r2SCAN with HSE06 band edges predicts that the HfO2–largely disordered Ba3Re interface, with 7 O/nm² at the interface (remark: a learned potential made the glass; doubtful) has a Schottky barrier to the valence band of 4.52 eV.
r2SCAN+rVV10 with HSE06 band edges predicts that cubic TiN (100) deposited on hexagonal CaIn2P2 (0001) (remark: this method failed a lab check: a barrier's change between two metals on one substrate) has a Schottky barrier to the conduction band of 1.17 eV and a Schottky barrier to the valence band of -0.03 eV.
r2SCAN+rVV10 gives hexagonal Tc (0001) deposited on orthorhombic AgCu2PS4 (010) a minimum distance across the interface d_min of 2.28 angstrom and an interfacial dipole of -0.23 eV.
a dielectric-dependent hybrid + spin-orbit coupling gives the K0.5Ag0.5NbO3/LaAlO3 heterojunction, (001) orientation, at the in-plane lattice constant of NdGaO3 (remark: this method failed a lab check: barrier for electrons) a conduction-band offset (LaAlO3 minus K0.5Ag0.5NbO3) of 2.391 eV.